Computed values

Ta₃Mo₄Cr (No. 123), Fe replacing Cr, sublattice concentration 1/4 by DFT (r2SCAN) => substitution energy 0.23 eV
SrMg₂Bi₂ (No. 12), (100) slab, 9.8 Å thin film by PBEsol+D3(BJ) => calculated band gap 0.00 eV